First-principles data

C_i in α-Al2O3 (charge +1, spin 1/2, about C1 symmetry) was studied in DD-PBE0 on HSE06 geometries (remark: this charge is never the stable one), where its total net spin on aluminum atoms equals 0.03 electrons, its total net spin on carbon atoms equals 0.73 electrons and its total net spin on oxygen atoms equals 0.23 electrons.
Al_i in wurtzite AlN [#186] (charge +2, spin 1/2, about C3v symmetry) was studied in DD-PBE0 on HSE06 geometries (remark: this charge is never the stable one), where its total net spin on aluminum atoms equals 0.59 electrons and its total net spin on nitrogen atoms equals 0.41 electrons.